First-principles data

rhombohedral silver barium thallium iodide AgBa$_{2}$TlI$_{6}$ (R3) was studied in r²SCAN, where its lowest optical phonon at the zone centre (negative if imaginary) equals 27.64 cm⁻¹, its mean electronic relative permittivity equals 3.886, its long-wavelength refractive index (mean over directions) equals 1.971 and its birefringence (extraordinary less ordinary index) equals -0.001.

rhombohedral MgYScHfO$_{6}$ (R3) was studied in GGA-PBEsol, where its lowest optical phonon at the zone centre (negative if imaginary) equals 145.7 cm⁻¹, its mean electronic relative permittivity equals 4.328, its long-wavelength refractive index (mean over directions) equals 2.080 and its birefringence (extraordinary less ordinary index) equals -0.045.

Within r²SCAN, orthorhombic potassium aluminum fluoride KAl$_{2}$F$_{7}$ (Cmmm) is found to have a lowest optical phonon at the zone centre (negative if imaginary) of -92.59 cm⁻¹, a mean electronic relative permittivity of 2.049 and a long-wavelength refractive index (mean over directions) of 1.431.

Within GGA-PBEsol, hexagonal silver indium germanide Ag$_{3}$In$_{2}$Ge (P6/mmm) is found to have a lowest optical phonon at the zone centre (negative if imaginary) of -46.65 cm⁻¹.

Within GGA-PBEsol, tetragonal magnesium silver indium selenide Mg$_{2}$AgInSe$_{4}$ (I$\bar{4}$2m) (-0.75% isotropic strain within the (100) plane) is found to have a lowest optical phonon at the zone centre (negative if imaginary) of 41.52 cm⁻¹.

Within r²SCAN, trigonal Na$_{2}$CdSTe (P3m1) (shear strain of +3.38% between the [1$\bar{1}$00] and [0001] directions) is found to have a lowest optical phonon at the zone centre (negative if imaginary) of 73.68 cm⁻¹.

Within GGA-PBEsol, monoclinic Mg$_{2}$SnTe$_{2}$Se$_{2}$ (P2) (at 6 GPa) is found to have a lowest optical phonon at the zone centre (negative if imaginary) of 40.77 cm⁻¹.

tetragonal intermetallic Ir$_{5}$Cd (P4/mmm) was studied in GGA-PBEsol, where its lowest optical phonon at the zone centre (negative if imaginary) equals 65.50 cm⁻¹.

Within LDA, monoclinic BiSBr (P2$_{1}$/m) is found to have a lowest optical phonon at the zone centre (negative if imaginary) of 38.67 cm⁻¹.

Within PET-MAD-S 1.6 (machine-learned potential), orthorhombic lutetium molybdenum nitride LuMoN$_{3}$ (Ama2) is found to have a lowest optical phonon at the zone centre (negative if imaginary) of 76.61 cm⁻¹, a mean lattice thermal conductivity at 300 K of 7.116 W/(m K) and a mean lattice thermal conductivity at 300 K with a single isotope of each element of 7.176 W/(m K).

rhombohedral intermetallic Zr$_{3}$Mg$_{2}$ (R$\bar{3}$m) (lattice fixed to that of Ti$_{3}$Mg$_{2}$) was studied in GGA-PBEsol, where its lowest optical phonon at the zone centre (negative if imaginary) equals 109.7 cm⁻¹.

Within SevenNet-0 (machine-learned potential), CsLaLuF7 (Amm2) is found to have a lowest optical phonon at the zone centre (negative if imaginary) of 44.95 cm⁻¹.

Within HSE, cubic intermetallic Ag$_{7}$Sn (Fm$\bar{3}$m) is found to have a lowest optical phonon at the zone centre (negative if imaginary) of 65.15 cm⁻¹.

LuGe2NbO8 (I-4) was studied in CAM-B3LYP, where its lowest optical phonon at the zone centre (negative if imaginary) equals 152.9 cm⁻¹.

tetragonal ZrNb$_{2}$CN$_{2}$ (I4mm) was studied in PET-MAD-S 1.6 (machine-learned potential), where its lowest optical phonon at the zone centre (negative if imaginary) equals 134.2 cm⁻¹.

Within PET-OMAD-S (machine-learned potential), tetragonal intermetallic Cu$_{2}$IrGa (P4/mmm) is found to have a lowest optical phonon at the zone centre (negative if imaginary) of 127.2 cm⁻¹.

trigonal intermetallic NiRh$_{2}$Al$_{3}$ (P$\bar{3}$m1) was studied in GGA-PBEsol, where its lowest optical phonon at the zone centre (negative if imaginary) equals 153.6 cm⁻¹.

Within GGA-PBEsol, trigonal RbPtO$_{6}$I (P312) is found to have a lowest optical phonon at the zone centre (negative if imaginary) of 67.13 cm⁻¹, a mean electronic relative permittivity of 4.166, a long-wavelength refractive index (mean over directions) of 2.041 and a birefringence (extraordinary less ordinary index) of -0.628.

tetragonal ordered AlP$_{0.25}$As$_{0.75}$ (P$\bar{4}$m2) (+1% isotropic strain within the (001) plane) was studied in GGA-PBEsol, where its lowest optical phonon at the zone centre (negative if imaginary) equals 82.37 cm⁻¹, its mean lattice thermal conductivity at 300 K equals 43.82 W/(m K), its lattice thermal conductivity across the c axis at 300 K equals 47.57 W/(m K), its lattice thermal conductivity along the c axis at 300 K equals 36.32 W/(m K) and its mean lattice thermal conductivity at 300 K with a single isotope of each element equals 43.82 W/(m K).

rhombohedral Sr$_{3}$GeN$_{3}$ (R$\bar{3}$) was studied in r²SCAN, where its lowest optical phonon at the zone centre (negative if imaginary) equals 89.52 cm⁻¹, its mean lattice thermal conductivity at 300 K equals 4.866 W/(m K), its lattice thermal conductivity across the c axis at 300 K equals 5.061 W/(m K), its lattice thermal conductivity along the c axis at 300 K equals 4.475 W/(m K) and its mean lattice thermal conductivity at 300 K with a single isotope of each element equals 4.886 W/(m K).

hexagonal cobalt telluride CoTe (P6$_{3}$/mmc) was studied in MACE-MPA-0 (machine-learned potential), where its lowest optical phonon at the zone centre (negative if imaginary) equals 68.78 cm⁻¹.

rhombohedral Sc$_{2}$S$_{2}$Se (R$\bar{3}$m) was studied in vdW-DF-cx, where its lowest optical phonon at the zone centre (negative if imaginary) equals 86.71 cm⁻¹.

Within r²SCAN, tetragonal intermetallic Ti$_{4}$PtLi (P4/mmm) is found to have a lowest optical phonon at the zone centre (negative if imaginary) of 114.6 cm⁻¹.

monoclinic Cu$_{2}$CdSnSe$_{3}$S (Cm) was studied in GGA-PBEsol, where its lowest optical phonon at the zone centre (negative if imaginary) equals 47.85 cm⁻¹.

tetragonal intermetallic ZnNi$_{2}$Ga (P4/mmm) was studied in HSE (remark: doubtful: it relaxed to a cell whose proportions differ from the given one's by over 8%), where its lowest optical phonon at the zone centre (negative if imaginary) equals 149.9 cm⁻¹.

Within GGA-PBEsol, cubic Cu$_{3}$AsS$_{4}$ (P$\bar{4}$3m) (at 0.5 GPa) is found to have a lowest optical phonon at the zone centre (negative if imaginary) of 79.92 cm⁻¹.

rhombohedral magnesium aluminum sulfide MgAl$_{2}$S$_{4}$ (R$\bar{3}$m) was studied in MACE-MPA-0+D3(BJ) (machine-learned potential), where its lowest optical phonon at the zone centre (negative if imaginary) equals 54.61 cm⁻¹.

orthorhombic intermetallic LaMg (Cmcm) was studied in GGA-PBEsol, where its lowest optical phonon at the zone centre (negative if imaginary) equals -45.29 cm⁻¹.

orthorhombic Y$_{3}$SeP$_{2}$ (Immm) was studied in GGA-PBEsol, where its lowest optical phonon at the zone centre (negative if imaginary) equals 105.4 cm⁻¹.

orthorhombic intermetallic TaNb$_{2}$Cr$_{2}$Mo (Cmmm) (-2.4% isotropic strain within the (010) plane) was studied in HSE, where its lowest optical phonon at the zone centre (negative if imaginary) equals 74.99 cm⁻¹.

Within GGA-PBEsol, cubic AgBC$_{4}$N$_{4}$ (P$\bar{4}$3m) is found to have a lowest optical phonon at the zone centre (negative if imaginary) of 54.88 cm⁻¹, a mean electronic relative permittivity of 2.631, a long-wavelength refractive index (mean over directions) of 1.622 and a birefringence (extraordinary less ordinary index) of 0.000.

Within HSE06+D3, 2H-SnS$_{2}$ (shear strain of +1.5% between the [0001] and [11$\bar{2}$0] directions) is found to have a lowest optical phonon at the zone centre (negative if imaginary) of 205.7 cm⁻¹.